Computed values

We ran PBEsol on MnHfB (P-62m) and found that its volume is 12.0 Å³/atom.
We ran optB88-vdW on ZnCdTe2 (P3m1) (-2.25% uniaxial strain along [11-20], other dimensions held) and found that its electron band mass is 0.06 m_e.
When ordered Hf0.5Zr0.5O2 (Cmmm) is calculated with r²SCAN, the computed Eg^dir is 4.268 eV.
When a sheet of MoSe2 (+2.4% uniaxial strain in its plane, at right angles to a shortest lattice vector, other dimensions held) is calculated with GFN1-xTB (tight binding), the lowest Γ-point phonon frequency excluding acoustic modes (imaginary reported as negative) is 135.9 1/cm.
When a sheet of TaWS4 (+3% biaxial strain in its plane) is calculated with PET-OMAD-S (machine-learned potential), the E_strain is 24.58 meV/atom and the average in-plane stress σ2D (+ tensile, − compressive) is 4.172 N/m.
When gamma-Si3N4 (Fd-3m) (+1.6% biaxial strain in the (110) plane) is calculated with HSE06@PBE, the computed VBM–CBM gap is 4.40 eV. As measured, unstrained Si3N4 (γ, spinel, Fd-3m) has a band gap of 5.05 eV.
We ran PBEsol on AgCuCl2 (P3m1) and found that its electron band mass is 0.18 m_e.
We ran PBE on GaMo2 (P63/mmc) and found that its ρ is 9.379 g/cm3, its average nearest-neighbor distance is 2.612 Å, its lattice parameter a is 4.503 Å, its unit-cell edge length c is 5.275 Å and its average first-shell bond length around the Mo site is 2.833 Å.
When magnesium germanide (Fm-3m) (in the Mg2Sn lattice) is calculated with WC+SOC (remark: doubtful: the gap is so narrow that the bands may be crossed or inverted), the computed Eg^dir is 0.047 eV. Experiment gives unstrained Mg2Ge (antifluorite, Fm-3m) a smallest direct gap of 1.64 eV (E0 transition at k = 0, tentative assignment, electroreflectance).
We ran PBE on GaAlNAs (R3m) (+1% uniaxial strain along [0001]) and found that its volume is 16.7 Å³/atom.
We ran PBE on Al3LuLa2O9 (Cmmm) and found that its volume is 10.7 Å³/atom.
We ran PBE+D3(BJ) on HgPBr (Cm) (biaxially strained by +0.75% in the (001) plane) and found that its lattice parameter a is 7.682 Å, its cell parameter along the b axis is 4.415 Å, its unit-cell edge length c is 5.731 Å, its ρ is 5.968 g/cm3, its average nearest-neighbor distance is 2.392 Å and its distance from mercury to the closest atom in its first coordination shell is 2.564 Å.